DFT results

Task: estimate the DFT-LDA result for NaZnBiSb in I4/mmm, #139 (remark: doubtful: it relaxed to a cell whose proportions differ from the given one's by over 8%).
Answer: ΔEf -0.08 eV per atom

Task: estimate the GGA-PBEsol result for BaNi2Ga5 in Immm, #71.
Answer: ΔEf -0.47 eV per atom